First-principles data

| compound | symmetry | system | functional | remark | result |
|---|---|---|---|---|---|
| splitting of adsorbed N2 into 2 adsorbed nitrogen atoms on the molybdenum (110) surface carrying 12.5 NH species per square nanometer | - | slab cell with a surface area of 1.12 nm² | harmonic transition-state theory on RPBE//rev-vdW-DF2 | the layer rearranges into a higher form than its reference, and a lower one may exist | log10 of the forward rate constant in s⁻¹ (200 °C) -4.7; log10 of the forward rate constant in s⁻¹ (300 °C) -1.8; log10 of the forward rate constant in s⁻¹ (400 °C) 0.3; log10 of the backward rate constant in s⁻¹ (300 °C, per site at unit coverages) -10.4; log10 of the reaction probability per collision from the gas (300 °C, if the layer doesn't block it) -17.9 |
| polar orthorhombic (Pca21) ZrO2 with S on 3.12% of the anion sites | - | relaxed lattice, Zr32O62S2 simulation cell | hybrid DFT (HSE06) | not checked against measurements | lattice constant a 5.297 Å; lattice constant b 5.094 Å; lattice constant c 5.099 Å |
| dissociation of cyclic CH(SiCl3)CHCHCHCH* into (Cp)* + SiCl3* on Si-terminated TaSi2(10-12) | - | - | harmonic transition-state theory on optB88-vdW//rev-vdW-DF2 | the same calculation in rev-vdW-DF2 missed its lab check on barriers | log10 of the forward rate constant in s⁻¹ (200 °C) -2.7; log10 of the forward rate constant in s⁻¹ (300 °C) 0.2; log10 of the forward rate constant in s⁻¹ (400 °C) 2.2; log10 of the backward rate constant in s⁻¹ (300 °C, per site at unit coverages) -3.5; log10 of the reaction probability per collision from the gas (300 °C) -8.3 |
| D0a Cu3Ti | - | r2SCAN cell and atomic positions, with b > c > a | hybrid DFT (HSE06) | - | product ρλ of resistivity and mean free path (constant mean free path, along a) 15.7 ×10⁻¹⁶ Ω m²; product ρλ of resistivity and mean free path (constant mean free path, along b) 7.53 ×10⁻¹⁶ Ω m²; product ρλ of resistivity and mean free path (constant mean free path, along c) 15.7 ×10⁻¹⁶ Ω m²; product ρλ of resistivity and mean free path (constant mean free path, from the conductivity's mean over directions) 11.5 ×10⁻¹⁶ Ω m² |
| orthorhombic Pca2_1 HfO2 doped with Si on 3.12% of the cation sites, with uncompensated vacancies on 3.12% of the O sites | - | zero external stress, random alloy modelled by one Hf31SiO62 SQS | DFT-PBEsol | not checked against measurements | calculated band gap (counting any defect levels) 1.17 eV |
| Si(100)-(2×1), with one H on each dimer atom | - | band of the Si-Si stretch of Si bonded to C, two O and Si (mixed with the motion of the slab's own bonds; one mode per cell) at the reacting site after the step Si-H* + Si(nPr)(OMe)3 → Si-Si(nPr)(OMe)2* + MeOH, 1.2 nm² cell | DFT-PBEsol | the product may have lower forms | mean length of the stretching bonds 2.364 Å |
| wurtzite BeO | No. 186 | In substitutional on Be, charge state -1, free-carrier scattering neglected, directionally averaged | HSE06 (partly with r2SCAN force constants) + T-matrix and Boltzmann transport | the same calculation in r2SCAN missed its lab check on dopants that give free carriers; the defect's scattering is probably a little low; from a small supercell, whose images affect the defect strongly | threshold defect concentration (lowering the lattice thermal conductivity at 300 K by 10%) 2.8e+18 cm⁻³; threshold defect concentration (lowering the lattice thermal conductivity at 300 K by 50%) 3.4e+19 cm⁻³ |
| Si(nPr)Cl3 adsorbed on bare RuO2(110) | - | undissociated, 0.85 molecules/nm² | r2SCAN+rVV10 | the slab's magnetism is unchecked; the slab's magnetism is probably much exaggerated; at best metastable, as a reacted form is lower in r2SCAN+rVV10 | net Bader charge on the adsorbate 0.18 e; work function change on adsorption -0.66 eV; magnitude of the adsorbate's Hirshfeld spin moment 0.00 μB |